DFT results

formula; symmetry; case; functional; remark; surface energy [J m⁻²]
Co4Pt; I4/m, No. 87; (110) surface, t_film = 4.0 Å; PBEsol+SOC; -; 2.9
MnFe; P-6m2, No. 187; (11-20) surface, t_film = 7.3 Å; PET-OMat-S (machine-learned potential); -; 2.8
NbPd4; I4/m; (100) surface, 12.5 Å film; r²SCAN; -; 2.1
bismuth pyrotitanate; C2/m, No. 12; (110) surface, t_film = 11.2 Å; vdW-DF3-opt2; doubtful: it includes the strain energy of another functional's geometry; 0.7
La3Bi2S; P-3m1, No. 164; (11-20) surface, t_film = 6.7 Å; PBEsol; -; 0.9
KEuPdO3; C2/m, No. 12; (100) surface, t_film = 18.9 Å; HSE06; doubtful: it includes the strain energy of another functional's geometry; 0.6
In2GaP2Sb; Cm, No. 8; (010) surface, t_film = 4.2 Å; SCAN+rVV10; doubtful: it includes the strain energy of another functional's geometry; 0.6
LiCeCu2P2; P-3m1; (11-20) surface, 7.9 Å film; MACE-MPA-0 (machine-learned potential); -; 1.0
Ti2W3; R-3m, No. 166; (0001) surface, t_film = 13.7 Å; LDA; doubtful: it includes the strain energy of another functional's geometry; 3.1
cobalt(II) oxide; P6_3mc, No. 186; (10-10) surface, t_film = 7.0 Å; r²SCAN; "not the ground state; doubtful: it includes the strain energy of another functional's geometry"; -0.3
TiTa2Nb2; C2/m, No. 12; (110) surface, t_film = 8.7 Å; HISS; doubtful: it includes the strain energy of another functional's geometry; 2.7
BaMn2PAs; I4mm; (100) surface, 7.6 Å film; r²SCAN; doubtful: it includes the strain energy of another functional's geometry; 1.0
lithium peroxide; P-6m2, No. 187; (11-20) surface, t_film = 9.3 Å; PBEsol; -; 1.0
ordered Ga0.2Al0.8N; I-4, No. 82; (100) surface, t_film = 13.9 Å; LAK; doubtful: it includes the strain energy of another functional's geometry; 4.3
AlSnS2; R-3m; (11-20) surface, 6.9 Å film; SCAN+rVV10; doubtful: it includes the strain energy of another functional's geometry; 0.5
AuCu2; I4/mmm; (110) surface, 10.8 Å film; MACE-MPA-0 (machine-learned potential); -; 0.9
ordered PbSe0.75Te0.25; P4/mmm, No. 123; (110) surface, t_film = 9.3 Å; PBEsol; -; 0.3
ruthenium; -; (10-11) surface, t_film = 10.2 Å; PET-OMat-S (machine-learned potential); -; 2.9
Hf2Au3; P4/nmm, No. 129; (100) surface, t_film = 3.5 Å; r²SCAN+SOC; doubtful: it includes the strain energy of another functional's geometry; 1.8
CsMgBr3; P63/mmc; (10-10) surface, 19.6 Å film; LDA; doubtful: it includes the strain energy of another functional's geometry; 0.1
W2IrPt; P4/mmm, No. 123; (110) surface, t_film = 9.6 Å; LDA; doubtful: it includes the strain energy of another functional's geometry; 3.6
AuGeP2; I-42d, No. 122; (110) surface, t_film = 5.9 Å; optB88-vdW; doubtful: it includes the strain energy of another functional's geometry; 0.8
MnGaAl2; I4/mmm, No. 139; (100) surface, t_film = 7.5 Å; PET-OMat-S (machine-learned potential); -; 1.3
Rh2PdSi2; P4/mbm, No. 127; (100) surface, t_film = 13.8 Å; SevenNet-0 (machine-learned potential); -; 1.3
ordered In0.5Al0.5S; I4/mcm, No. 140; (100) surface, t_film = 11.7 Å; HSE06; doubtful: it includes the strain energy of another functional's geometry; 0.1
OsBiSe; P2_1/c, No. 14; (100) surface, t_film = 12.0 Å; HISS; -; 1.2
YRh2B2C; I4/mmm, No. 139; (100) surface, t_film = 5.6 Å; SCAN+rVV10; doubtful: it includes the strain energy of another functional's geometry; 2.4
ZrRuIn; Cmcm, No. 63; (010) surface, t_film = 11.8 Å; HSE06; doubtful: it includes the strain energy of another functional's geometry; 0.9
BaPd2InAl; P4/nmm, No. 129; (100) surface, t_film = 4.6 Å; r²SCAN; -; 0.7
MgNiP; P4/nmm, No. 129; (100) surface, t_film = 9.4 Å; LDA; doubtful: it includes the strain energy of another functional's geometry; 1.3
Ta2VMo3; P4/mmm, No. 123; (101) surface, t_film = 9.0 Å; LDA; doubtful: it includes the strain energy of another functional's geometry; 3.6
MnGe; P6/mmm; (10-11) surface, 10.8 Å film; LDA; doubtful: it includes the strain energy of another functional's geometry; 2.5